Computed values

compound; space group; theory; remark; formation energy [eV per atom]; experimental value
Cu2ZnSiSe2Te2; C2; LDA; -; -0.14; -
SrTiP2O8; C2/c; SevenNet-0+D3(BJ) (machine-learned potential); -; -2.80; -
Ag3AsS4; Pmn21; HSE06; -; -0.17; -
Ti4FeRh; P4/mmm; MS2; doubtful: it includes the strain energy of another functional's geometry; -0.45; -
Sc5SeP4; R-3m; AM05; doubtful: it includes the strain energy of another functional's geometry; -1.57; -
KCuSe; P63/mmc; MS2; -; -0.65; -
ordered Hf0.2Ti0.8Se2; P-3m1; rev-vdW-DF2; -; -1.18; -
Sc4Y3Te; Cmmm; PET-OMat-S (machine-learned potential); -; 0.12; -
Eu6Ir2N6O; R-3; PBE+U; -; -1.00; -
LiCo2IO6; R3; r²SCAN; -; -1.07; -
Al5CuSe6S2; R3m; PBEsol; -; -0.84; -
Ba2LaIrO6; C2/m; PBEsol; -; -2.41; -
Cr3Si-type V3Ge; -; RPA@r2SCAN; -; -0.38; formation enthalpy -141.2 kJ/mol, or -0.3659 eV/atom (cubic, 298 K)
Mn4AuC2As; P-6m2; r2SCAN+rVV10; -; -0.14; -
PtMnO2; R-3m; RPA@r2SCAN; -; -1.28; -
In4GaP2As3; Cm; PBEsol; -; -0.21; -
Ti2ZnGa3; Cmmm; HSE06; -; -0.47; -
Sr2IrCd2; C2/m; PBEsol+SOC; doubtful: it includes the strain energy of another functional's geometry; -0.21; -
Ta4RhAl; I422; HSE06; -; -0.30; -
Pd3Se; Cmcm; MACE-MPA-0 (machine-learned potential); -; -0.15; -
InGaAlN3; I4mm; vdW-DF-cx; doubtful: it includes the strain energy of another functional's geometry; -0.50; -
HfMn2P2; I4/mmm; optPBE-vdW; -; -0.76; -
Ca2PtNi3P4; P-4m2; PBEsol; -; -0.90; -
Ca2Li5Al2; P4/mmm; HSE06; doubtful: it includes the strain energy of another functional's geometry; -0.01; -
HfTiCl6; Fm-3m; WC; doubtful: it includes the strain energy of another functional's geometry; -1.62; -
CrFe5Ni; R3m; r²SCAN; doubtful; 0.18; -
BaPbTaNbO6; F-43m; LDA; -; -2.87; -
Mn2GeSn; P4/mmm; LDA; "not the ground state; doubtful: it relaxed to a cell whose proportions differ from the given one's by over 8%"; 0.18; -
C8H10O4; P21; r2SCAN+D3(BJ)-ATM; -; -0.44; -
Sc3Pd2Sn4; P-6; PET-OMAD-S (machine-learned potential); -; -0.72; -
Sn2Si4C3Ge3; Pmm2; BEEF-vdW; doubtful: it includes the strain energy of another functional's geometry; 0.38; -
Ca2LiPt4Ge3; P-4m2; MACE-MPA-0 (machine-learned potential); -; -0.82; -